DFT results

Crystal	Symmetry	Functional	Result
AuGeAs	R3m, rhombohedral	r²SCAN	softest optical mode frequency at q = 0 (negative if unstable) 72.38 cm-1; average ε$_∞$ 11.82; static refractive index n(0) averaged over directions 3.438
Pt$_3$Pd	I4/mmm, tetragonal	PET-OMAD-S (machine-learned potential)	softest optical mode frequency at q = 0 (negative if unstable) 109.0 cm-1